Si3Ge (P-4m2) with Bi on 0.521% of the Si sites (1.9×10²⁰ cm⁻³), ordered alloy, periodic array of neutral dopants, site beside 2 Si and 2 Ge, at the undoped r2SCAN lattice, site symmetry mm2, no spin-orbit coupling by TASK on r²SCAN geometries (remark: the same calculation in HSE06 missed its lab check; another form is close in energy, and other methods may prefer it) → calculated change in the band gap (undoped host with as many electrons in jellium) -0.008 eV
monoclinic HfO2 (P21/c), N on O's site next to Sr on Hf's site, charge +2, spin 1/2, on the O site with 3 Hf at a mean 2.08 Å, about C1 symmetry, nucleus: O with 4 Hf at 2.09 to 2.28 Å, 2.43 Å from the atom with the most spin by r²SCAN on HSE06 geometries → quadrupole coupling eQVzz/h of ¹⁷O -0.96 MHz, net spin on the atom (in its Voronoi cell) 0.019 electrons
hydrolytic cleavage by H₃O⁺(aq) of the Si–O bond in Si(OH)₃-OH, plus 6 explicit H2O, etchant conc. 1 M, proceeding associatively by B3LYP-D4/C-PCM (remark: this method missed its lab check; probably too high, as the hydronium must stay beside the bond) → Gibbs energy rise at 25 °C (between the two points that set ωB97M-V's barrier) 63.9 kJ/mol
a-In-Ga-O (cation ratio In:Ga = 2:1), O atom (bonded to 1 In and 2 Ga at 1.86 to 2.26 Å), quenched, defect-free, sample ID 7 by LAK on r²SCAN geometries (remark: such values missed their lab check; a learned potential made the glass) → quadrupole coupling C_Q of ¹⁷O -3.64 MHz
amorphous Ga-Zn oxide (Ga:Zn = 1:1), Zn atom (neighbours O at 1.87, 1.96 and 1.96 Å; nearest metal Zn at 2.91 Å; 2.21 Å from the defect) at an O vacancy holding one H (charge 0; as H on metal; the missing O was bonded to 2 Ga and 2 Zn; nearest metals Ga at 1.7 Å, Ga at 1.9 Å, Zn at 2.2 Å, Zn at 2.4 Å and Zn at 3.5 Å) by HSE06 on r²SCAN geometries (remark: not checked against measurements; a learned potential made the glass; the isotropic part lacks core polarization; this form is never the stable one in HSE06) → isotropic ⁶⁷Zn hyperfine coupling 60.4 MHz, principal ⁶⁷Zn hyperfine value (smallest in size) 51.8 MHz, principal ⁶⁷Zn hyperfine value (middle in size) 57.3 MHz, principal ⁶⁷Zn hyperfine value (largest in size) 72.1 MHz
sphalerite ZnSe, Rh(Zn) by DD-RSH-CAM → distance from the Rh atom to its nearest neighbour, Se (charge +1) 2.41 Å, displacement of the Rh atom from the lattice site (charge +1) 0.02 Å, distance from the Rh atom to its nearest neighbour, Se (charge 0) 2.48 Å, displacement of the Rh atom from the lattice site (charge 0) 0.04 Å, distance from the Rh atom to its nearest neighbour, Se (charge -1) 2.47 Å, displacement of the Rh atom from the lattice site (charge -1) 0.30 Å
hydroxyl-terminated α-Al₂O₃(0001) at a bridging OH coverage of 15.3 nm⁻², surface O atom (bonded to H and 2 Al, and to Cu of the adsorbate; donating 2 H bonds to O; level with the adsorbate-free surface's top heavy atom) beside the adsorbed product of the step O-H* + [Cu(iPr-amd)]2 → O-Cu2(iPr-amd)* + HiPr-amd (iPr-amd = N,N'-diisopropylacetamidinato), at a coverage of 0.73/nm² by r²SCAN+rVV10 (remark: the product may have lower forms) → bond length O-H 0.98 Å, shortest bond length O-Al 1.89 Å, longest bond length O-Al 1.99 Å, bond length O-Cu (to the adsorbate) 1.88 Å, shortest hydrogen-bond length from H to its acceptor (donated to O) 2.03 Å
a shorted capacitor of polar (Pca21) Hf0.5Zr0.5O2 (001) between O-ended RuO2(100) electrodes, 8 cation planes thick, ordered alloy, rutile RuO2 strained to fit the film, abrupt single-domain model, polarization counted from cubic fluorite, with 1/2 O added for each outermost cation at its top interface, polarized away from the top interface by spin-polarized r²SCAN+rVV10 on geometries relaxed without spin (remark: not checked against measurements; the film became distorted at an interface; the reference film became distorted at an interface; includes any change in the interface's reconstruction) → energy change from the stoichiometric interface (relative to O2 at 0 K, uncorrected) 0.58 eV per O added
amorphous In-Ga-Zn oxide (In:Ga:Zn = 3:1:2), Ga atom (bonded to 4 O; 3.43 Å from the defect) at interstitial H (charge +1; as a hydroxyl; nearest metals Zn at 2.3 Å, Zn at 2.5 Å, Zn at 2.8 Å, Ga at 3.1 Å and Zn at 3.1 Å) by HSE06 on r²SCAN geometries (remark: such values missed their lab check; a learned potential made the glass) → quadrupole coupling C_Q of ⁷¹Ga 13.8 MHz
monoclinic ZrO₂, Pt(Zr), charge +1, spin 1/2, about C1 symmetry, nucleus: O with 3 Zr at 2.03 to 2.18 Å, 3.01 Å from the atom with the most spin by PBEsol on HSE06 geometries → isotropic ¹⁷O hyperfine coupling a -1.49 MHz, axial ¹⁷O hyperfine coupling b (A∥ = a + 2b) -3.18 MHz, quadrupole coupling eQVzz/h of ¹⁷O -0.84 MHz, net spin on the atom (in its Voronoi cell) 0.020 electrons
MoO₂Cl₂ on AlN(101̄0) capped by one F per surface Al and one H per surface N, associative (non-dissociative) adsorption at 1.08 nm⁻² by rev-vdW-DF2//r²SCAN+rVV10 (remark: not checked against measurements) → adsorption energy (negative if bound) -0.61 eV
interstitial H in a non-crystalline In-Ga-Zn mixed oxide (In:Ga:Zn = 1:3:2 by moles of metal), average over sites by DD-PBE0 + transition-state theory with r²SCAN prefactors (remark: a learned potential made the glass; not checked against measurements) → log10 of the lowest-barrier hop's rate per second (charge +1, the proton moves to another O, at 100 °C) 4.0, log10 of the lowest-barrier hop's rate per second (charge +1, the proton moves to another O, at 250 °C) 6.5
amorphous Al2O3 on amorphous In3GaZn2O8, Al atom (bonded to 5 O at 1.82 to 2.06 Å; 2.3 Å from the defect's centre; 5.5 Å into the amorphous Al2O3 from the other interface) at an O vacancy (charge +2; 4.2 Å into the amorphous Al2O3 from the interface) in a stack by PBEsol ΔSCF on HSE06 geometries (remark: atoms' shifts narrowly missed their lab check; one small model of the interface; includes a wider rearrangement of the stack; an unsure alignment; the frozen core made Al's shifts 12% off in test molecules) → core-level Al 2p binding-energy shift (relative to the same atom without the defect) 0.70 eV, initial-state part of the Al 2p shift (relative to the same atom without the defect) 0.60 eV, final-state (screening) part of the Al 2p shift (relative to the same atom without the defect) 0.10 eV
rupture of the Si–N bond of Si(NH₂)(OH)₂-NHSiH₃ (a molecular model of silicon nitride) by the HF₂⁻ anion together with the NH₄⁺ cation in water, 3 more H2O in the explicit shell, preassociated etchant at 1 mol/L, a further (second) alternative to the lowest route, associative by LC-ωPBE-D3(BJ)/SMD//B3LYP-D4 (remark: this method missed its lab check; ωB97M-V's Si-N barriers are far below those from measured etch rates) → Gibbs energy barrier at 25 °C (largest rise from the reactants or any minimum reached first) 52.4 kJ/mol
H₂O on Cp-precovered Ru(0001) (1.9 Cp/nm²), lateral cell area: 1.59 nm² by rev-vdW-DF2 → shortest bond from adsorbate O to surface Ru 2.38 Å, longest O-H bond length within the adsorbate 0.99 Å
Ce-substituted Pca2₁ ZrO₂, 6.25% of cation sites, (111) epitaxial film, biaxial strain of +1%, alloy modelled by one Zr₃₀Ce₂O₆₄ SQS, spatially uniform switching where the spacer layers turn polar and the polar layers turn into spacers by r²SCAN+rVV10 (remark: this method missed its lab check; real films switch at far lower fields) → intrinsic coercive field from the path's steepest slope (forward) 8.1 MV/cm, intrinsic coercive field from the path's steepest slope (backward) 8.1 MV/cm